Compound; Symmetry; System; Theory; Remark; Result
surface step Zr(CH2)(CH3)* → Zr(CH3)* + CH2* on Al-terminated ZrAl3(110) with the D0₂₃ structure; -; -; harmonic transition-state theory on rev-vdW-DF2; "this method missed its lab check on barriers; the saddle has no imaginary mode on a rigid slab"; "decadic logarithm of the forward rate coefficient in s⁻¹ at 200 °C 3.2; decadic logarithm of the forward rate coefficient in s⁻¹ at 300 °C 4.9; decadic logarithm of the forward rate coefficient in s⁻¹ at 400 °C 6.1; log10 of the reverse rate coefficient in s⁻¹ per surface site at 300 °C, for unit coverages of the reacting species 4.8"
W; Pm-3n, #223; molybdenum diffusing by the vacancy mechanism, W-site substitutional–vacancy pair, vacancy also on the W site; DFT-r2SCAN; -; "Bader charge on Mo at the saddle point 0.09 e; Mo magnetic moment at the saddle point 0 Bohr magnetons; saddle-point relaxation volume -6.3 Å^3; closest Mo-W contact in the saddle-point configuration 2.50 Å"